DFT results

1. Ti2N2O [Cmc21]: PBEsol volume 16.3 Å³/atom
2. YFe3B4O12 [R32], at 16 GPa: PBEsol volume 9.1 Å³/atom
3. PtCo2PdNi4 [Pmmm], +0.5% uniaxial strain along [100]: PET-OMat-S (machine-learned potential) volume 12.1 Å³/atom
4. Ca4HgPb2 [R-3m]: PBEsol volume 31.1 Å³/atom